Simulation summary

Calculations on titanium-doped HfO$_{2}$, monoclinic P21/c polymorph, 12.5% cation-site doping (in-plane lattice fixed to the polar phase's (001) plane at 0% biaxial strain, most stable orientation of this phase, one Hf$_{28}$Ti$_{4}$O$_{64}$ special quasirandom structure) with r2SCAN+rVV10 yield a cell volume per cation of 33.41 Å3 and a (σ$_{xx}$ + σ$_{yy}$)/2 with z along the plane normal, tensile positive of -0.1 GPa.

With r2SCAN+rVV10, we obtain for polar orthorhombic (Pca21) ZrO2 ((001) film at 0% biaxial strain, lowest unconstrained path found for polarization reversal in 32 formula units) a V‡ per cation site of 33.91 Å3 and a computed band-gap energy (at the transition state) of 4.49 eV.

Calculations on vacancy-compensated Ba-doped Pca2₁ HfO$_{2}$, Ba on 3.12% of cation sites and vacancies on 1.56% of O sites (in-plane lattice fixed to the polar phase's (111) plane at -1% biaxial strain, most stable orientation of this phase, one Hf$_{31}$BaO$_{63}$ special quasirandom structure) with r2SCAN+rVV10 yield a cell volume per cation of 33.00 Å3 and a (σ$_{xx}$ + σ$_{yy}$)/2 with z along the plane normal, tensile positive of -4.3 GPa.

Calculations on zinc blende Al0.75Sc0.25N with P on 8.33% of the anion sites (zero stress, one Al$_{36}$Sc$_{12}$P$_{4}$N$_{44}$ special quasirandom structure (SQS)) with r2SCAN+rVV10 yield a cell volume per cation of 23.90 Å3.

Calculations on La/Sc co-doped o-HfO$_{2}$ (nonpolar Pbcn, 6.25 cation% La, 6.25 cation% Sc, 3.12% of O sites vacant for charge compensation) (zero stress, one Hf$_{28}$La$_{2}$Sc$_{2}$O$_{62}$ special quasirandom structure (SQS)) with r2SCAN+rVV10 yield a cell volume per cation of 36.53 Å3.

Calculations on polar orthorhombic (Pca21) Hf0.5Zr0.5O2 with Sm on 6.25% of the cation sites and compensating vacancies on 1.56% of the O sites (stress-free, one quasi-random Hf15Zr15Sm2O63 cell, lowest unconstrained path found for polarization reversal in 32 formula units) with r2SCAN+rVV10 (remark: 4f levels left out) yield a V‡ per cation site of 34.02 Å3 and a computed band-gap energy (at the transition state) of 4.18 eV.

Calculations on Zn and V co-doped wurtzite AlN (4.17% and 2.08% of cation sites, respectively) (zero stress, one Al$_{45}$Zn$_{2}$VN$_{48}$ special quasirandom structure (SQS)) with r2SCAN+rVV10 yield a cell volume per cation of 20.91 Å3, a lattice constant ratio (c/a) of 1.601 and a mean internal coordinate u of 0.3817.

With r2SCAN+rVV10, we obtain for polar orthorhombic (Pca21) ZrO2 with Mg on 3.12% of the cation sites and compensating vacancies on 1.56% of the O sites ((111) film at +3% biaxial strain, one quasi-random Zr31MgO63 cell, uniform polarization reversal with oxygen crossing the cation planes, through Pbcm) (remark: the polar phase is strongly distorted) a V‡ per cation site of 34.52 Å3 and a computed band-gap energy (at the transition state) of 3.93 eV.

Calculations on Hf$_{0.5}$Zr$_{0.5}$O$_{2}$, polar orthorhombic phase (Pca21) (uniform switching through the tetragonal structure, (111) film, ε$_{biax}$ = 0%, one quasirandom Hf$_{16}$Zr$_{16}$O$_{64}$ cell) with r2SCAN+rVV10 yield a V‡ per cation site of 33.49 Å3 and a computed band-gap energy (at the transition state) of 4.88 eV.

Calculations on layered hexagonal AlN doped with 8.33 cat% Lu, held flat (0% biaxial strain relative to the wurtzite phase's (0001) plane, one Al$_{44}$Lu$_{4}$N$_{48}$ SQS cell) with r2SCAN+rVV10 yield a cell volume per cation of 19.31 Å3, a lattice constant ratio (c/a) of 1.418 and a (σ$_{xx}$ + σ$_{yy}$)/2 with z along the plane normal, tensile positive of -31.8 GPa.

Calculations on wz-Al$_{0.67}$Sc$_{0.33}$N with a cation-site La concentration of 16.7% ((0001) layer, +1% biaxial strain, one quasi-random Al$_{24}$Sc$_{16}$La$_{8}$N$_{48}$ structure, lowest polarization-inversion path found with no constraint on the path, 48 formula units) with r2SCAN+rVV10 yield a V‡ per cation site of 26.60 Å3, a c/a ratio at the saddle point of 1.495 and a computed band-gap energy (at the transition state) of 2.58 eV.

Calculations on wz-AlN with a cation-site Gd concentration of 33.3% ((0001) film, +3% biaxial strain, one Al$_{32}$Gd$_{16}$N$_{48}$ SQS) with r2SCAN+rVV10 yield a cell volume per cation of 26.20 Å3, a lattice constant ratio (c/a) of 1.473, a mean internal coordinate u of 0.4031 and a (σ$_{xx}$ + σ$_{yy}$)/2 with z along the plane normal, tensile positive of 7.1 GPa.